Calculated properties

Formula  Space group  System  Functional  Computed energy band gap [eV]
Au2KNaO2Rb4  #123  -1.5% equibiaxial strain in (001)  LDA (VWN)  0.2